Compound	Symmetry	Method	Remark	Elastic modulus C44 [GPa]
CsHSe	R3m, rhombohedral	LDA	doubtful: it relaxed to a cell whose proportions differ from the given one's by over 8%	9.24